According to optB88-vdW on rev-vdW-DF2 geometries, an ordered monolayer of the phosphonic acid C18H39O3P (R-PO(OH)2 → RPO3* + H2, R = octadecyl) on clean iridium (111) surface (surface density 4.49 molecules per nm², 2 in each cell) (remark: this kind of calculation missed its lab check; such changes were mostly too negative; noisy by about 0.05 eV) has a work function change upon coating of -1.75 eV.
At the PBEsol on HSE06 geometries level, the Ti-vacancy pair (TiMg–VMg) in MgO (charge -2, spin 1, about C2v symmetry, nucleus: O with 6 Mg at 2.10 to 2.12 Å, 4.76 Å from the atom with the most spin, mean of 4 alike) shows an isotropic hyperfine parameter a for ¹⁷O of -1.62 MHz, a ¹⁷O anisotropic hfi parameter (A∥ − a)/2 of -0.12 MHz, an electric quadrupole interaction constant eQV_zz/h of O-17 of 0.06 MHz and a net spin within the atom's Voronoi cell of 0.001 electrons.